Computed values

Formula  Case  Method  Remark  C_Q (e²qQ/h) of ¹¹⁵In [MHz]
amorphous In-Zn mixed oxide with a molar In-to-Zn ratio of 5:1  In atom (bonded to 6 O; 3.81 Å from the defect) at an O vacancy holding one H (charge +1; as H on metal; the missing O was bonded to 2 In and 2 Zn; nearest metals Zn at 1.9 Å, In at 2.2 Å, In at 2.3 Å, Zn at 2.7 Å and In at 3.8 Å)  LAK on r2SCAN geometries  such values missed their lab check, which had only other elements; a learned potential made the glass; the sign means little, as η is near 1  -182
amorphous In-Zn mixed oxide with a molar In-to-Zn ratio of 2:1  In atom (bonded to 5 O; 2.94 Å from the defect) at interstitial H (charge -1; as H on metal; nearest metals Zn at 1.6 Å, Zn at 1.8 Å, Zn at 2.9 Å, In at 2.9 Å and In at 3.1 Å)  LAK on r2SCAN geometries  such values missed their lab check, which had only other elements; a learned potential made the glass; usually not the lowest form at this charge  134
amorphous In-Ga mixed oxide with a molar In-to-Ga ratio of 2:1  In atom (bonded to 6 O at 2.15 to 2.41 Å), defect-free, quenched sample 8  LAK on r2SCAN geometries  such values missed their lab check, which had only other elements; a learned potential made the glass  -144